{"formula": "MgY2O4", "sg": "Fd-3m", "xc": "GGA-PBEsol", "average ε∞": 3.766, "static refractive index n(0) averaged over directions": 1.941, "double refraction (ne − no)": 0.000}
{"formula": "MgRuPdIn", "sg": "F-43m", "case": "ε_biax = -2.4% in the (111) plane, all other strains zero", "xc": "GGA-PBEsol", "near-Fermi-level density of states (DOS, window half-width ≈ 0.2 eV) [states/eV per atom]": 0.394, "Fermi-surface average of vF [10⁵ m/s]": 5.799, "total energy per atom referenced to zero strain [meV atom⁻¹]": 21.57, "mean in-plane stress σ∥ (positive = tensile) [GPa]": -9.754}
{"formula": "Hf4TaW3Si4", "sg": "I-42m", "case": "(001)-plane biaxial strain: -1.5%", "xc": "GGA-PBEsol", "remark": "doubtful", "near-Fermi-level density of states (DOS, window half-width ≈ 0.4 eV) [states/eV per atom]": 0.462}
{"formula": "LaTi3", "sg": "Cmmm", "xc": "HSE06", "remark": "doubtful: it relaxed to a cell whose proportions differ from the given one's by over 8%; without LO-TO splitting", "highest-frequency Γ mode without LO–TO splitting [cm⁻¹]": 210}
{"formula": "TaTiSiC3", "sg": "P3m1", "xc": "GGA-PBEsol", "B0 [GPa]": 196}
{"formula": "MgMnPt2", "sg": "Pmmm", "case": "ε_[110] = +2.25%, uniaxial", "xc": "GGA-PBEsol", "near-Fermi-level density of states (DOS, window half-width ≈ 0.4 eV) [states/eV per atom]": 0.378, "largest normal-mode wavenumber at the simulation cell's Brillouin-zone center [cm⁻¹]": 309.9, "maximum local spin moment [μB]": 3.883, "uniaxial stress (tension positive) [GPa]": 2.698}
{"formula": "Ti2AgAl3", "sg": "Cmmm", "case": "(010)-plane biaxial strain: +1.5%", "xc": "r²SCAN", "near-Fermi-level density of states (DOS, window half-width ≈ 0.2 eV) [states/eV per atom]": 0.470, "total energy per atom referenced to zero strain [meV atom⁻¹]": 4.582, "mean in-plane stress σ∥ (positive = tensile) [GPa]": 2.944}
{"formula": "VSiC2", "sg": "R3m", "xc": "HSE06", "theoretical energy gap [eV]": 0.00}
{"formula": "RuSn2", "sg": "I4/mcm", "xc": "optB86b-vdW", "near-Fermi-level density of states (DOS, window half-width ≈ 0.4 eV) [states/eV per atom]": 0.688}
{"formula": "TaV4W", "sg": "F-43m", "xc": "HSE06", "B0 [GPa]": 248}
{"formula": "c-BN", "case": "+3.6% strain along the [111] axis, no transverse cell relaxation", "xc": "GGA-PBEsol", "total energy per atom referenced to zero strain [meV atom⁻¹]": 21.55, "uniaxial stress (tension positive) [GPa]": 31.50}
{"formula": "Sc2Te2S", "sg": "R-3m", "xc": "rVV10", "elastic modulus C33 [GPa]": 51.98, "elastic modulus C44 [GPa]": 15.40, "VRH Poisson's ratio": 0.233, "longitudinal sound velocity vl (polycrystalline) [km/s]": 3.632, "polycrystalline transverse sound velocity [km/s]": 2.142, "θD from the mean sound velocity [K]": 237.2}